AuIn₄Sb (R-3m) by OFR2 -> density of states within about 0.2 eV of the Fermi level 0.422 states/eV per atom
ordered Hf₀.₅Ti₀.₅MoN (Pm), neutral hafnium on the titanium site, 24-atom cell by r2SCAN meta-GGA -> mean outward shift of the defect site's first shell of neighbours 0.056 Å, largest shift of a host atom 0.057 Å
PdGa4Al (I4/mcm) by r2SCAN meta-GGA (remark: doubtful) -> density of states within about 0.4 eV of the Fermi level 0.235 states/eV per atom
Mg₂Au₂Ag₃(100) slab (C2/m), 13.2 Å film by r2SCAN meta-GGA -> surface energy 1.14 J/m²
tetragonal CaSi₂, barium dopant on a calcium site, 1 in 10 by DFT (PBEsol) -> substitution energy 0.26 eV
Mo₂WPt₁₂ (I4/m) by EAM (force field) -> elastic constant C44 62.49 GPa, highest zone-centre vibration of the computed cell 169.2 cm⁻¹, energy of mixing from MoPt4 and WPt4 in the I4/m structure -0.640 meV/atom, Poisson's ratio (Hill average) 0.410, longitudinal speed of sound in a polycrystal 3.879 km/s, transverse speed of sound in a polycrystal 1.516 km/s
Mg2Ti4CN (P-3m1), B substituting for C, 1 in 4 by r²SCAN+rVV10 -> density of states within about 0.4 eV of the Fermi level 0.662 states/eV per atom
AuCu₃Sn₂Bi₂(11-20) slab (P3m1), 8.6 Å film by EV93 -> density of states within about 0.2 eV of the Fermi level 0.443 states/eV per atom
Pb₃Sn₂S₂Te₃(010) slab (Cm), 8.7 Å film by DFT (PBEsol) -> surface energy 0.32 J/m²
ordered Ta₀.₅Nb₁.₅O₅ (Pm) by MACE-MPA-0 (machine-learned potential) -> volume 17.7 Å³ per atom
KIrS₂(11-20) slab (R3m), 9.2 Å film by r²SCAN-L -> ionization potential 3.36 eV
Zr3RhN, (110) film, about 9 Å thick (on the ordered crystal's own axes), with Hf for the outermost Zr by MS0 -> work function 3.37 eV